Computed values

barium monosilicide(010) surface (space group Cmcm, orthorhombic) / r2SCAN+rVV10 / surface energy: 0.40 J/m2
LaNi2Ge2 (space group I4/mmm) / DFT (r2SCAN) / volume: 17.3 Å³/atom
Hg3SiO5(100) surface (space group P21/m, monoclinic) / r2SCAN+rVV10 / semilocal ionisation energy: 6.27 eV / semilocal electron affinity: 5.33 eV
PtKBr3 (space group P21/c, monoclinic) / hybrid DFT (HSE06) / calculated least direct gap: 2.81 eV